Within PET-MAD-S 1.6 (machine-learned potential), BaBF₅ (Pmn2₁) is found to have a bulk modulus K of 49 GPa.
GaNbO₄ (P2/c) was studied in PBEsol, where its bulk modulus K equals 205 GPa.
W₃PN₂ (P6̄2c) was studied in SevenNet-l3i5 (machine-learned potential), where its bulk modulus K equals 351 GPa.
Y₃ScAl₄ (Im3̄m) was studied in PBEsol, where its bulk modulus K equals 71 GPa.
Mg₂Cd₃S₄Se (R3m) was studied in PET-OMat-S (machine-learned potential), where its bulk modulus K equals 51 GPa.
Zn₄TeSe₃ (I4mm) was studied in rVV10, where its bulk modulus K equals 26 GPa.
Experimentally, CaSiO3 (Pm-3m) has a bulk modulus of 236 GPa (cubic perovskite, 300 K, isothermal, compression). Within AFQMC, cubic CaSiO₃ perovskite is found to have a bulk modulus K of 242 GPa.
Ag₃Cu₂ (P4mm) was studied in PBEsol, where its bulk modulus K equals 132 GPa.
Ni₈Sn₂Sb (Immm) was studied in PET-OMat-S (machine-learned potential), where its bulk modulus K equals 150 GPa.
Within LDA, H8N2IBr (P4mm) is found to have a bulk modulus K of 19 GPa.
Within PET-OMat-S+D3(BJ) (machine-learned potential), MgHg₂Se₃ (Cm) is found to have a bulk modulus K of 48 GPa.
Experimentally, TiO2 (P42/mnm) has a bulk modulus of 203 GPa (rutile, powder, isothermal, K' assumed 4, cubic anvil press XRD). Within HSE06, rutile TiO₂ is found to have a bulk modulus K of 241 GPa.
SrCa₂NSb (P4/mmm) was studied in r²SCAN, where its bulk modulus K equals 58 GPa.
Within MACE-MPA-0 (machine-learned potential), Pd₂InPb₃ (Fmm2) is found to have a bulk modulus K of 60 GPa.
Ba₂Au₆ZnGa (R3̄m) was studied in PET-MAD-S 1.6 (machine-learned potential), where its bulk modulus K equals 72 GPa.
Within MACE-MPA-0 (machine-learned potential), Sc2Hf2Zr (R-3m) is found to have a bulk modulus K of 61 GPa.
Cd₄SSe₂Te (Amm2) was studied in PBEsol, where its bulk modulus K equals 51 GPa.
Y₂AlCo₂Ir (C2/m) was studied in MACE-MPA-0 (machine-learned potential), where its bulk modulus K equals 119 GPa.
Sc₄AsTeSe₃ (Cm) was studied in PBEsol, where its bulk modulus K equals 64 GPa.
Within PBEsol, Li₂RaSnSe₄ (I4̄2m) is found to have a bulk modulus K of 34 GPa.
GaAl4P4As (Imm2) was studied in PBEsol, where its bulk modulus K equals 83 GPa.
BaPdSeS (P2₁/m) was studied in PBEsol, where its bulk modulus K equals 41 GPa.
Within PET-MAD-S 1.6 (machine-learned potential), Ti₂GeN (P6₃/mmc) is found to have a bulk modulus K of 163 GPa.
Within PET-OMat-S (machine-learned potential), RuFeIr₃ (C2/m) is found to have a bulk modulus K of 120 GPa.
Within PBEsol, LaSc5Rh4 (P4/mmm) is found to have a bulk modulus K of 97 GPa.
Y₂CuSe (Cmcm) was studied in PBEsol, where its bulk modulus K equals 79 GPa.
Within PET-OMat-S+D3(BJ) (machine-learned potential), Zn₂HgSe₃ (P1) is found to have a bulk modulus K of 58 GPa.
KAgO₂ (P2/m) was studied in SevenNet-l3i5 (machine-learned potential), where its bulk modulus K equals 39 GPa.
Within PBEsol, Li4BaSrO4 (C2/m) is found to have a bulk modulus K of 63 GPa.
Ca₃PBr₂Cl (P4/mmm) was studied in LDA, where its bulk modulus K equals 46 GPa.
Within PBEsol, CuAgAl₂S₂Te₂ (P1) is found to have a bulk modulus K of 65 GPa.
Within MACE-MPA-0 (machine-learned potential), Y₅Fe₂ (C2/c) is found to have a bulk modulus K of 50 GPa.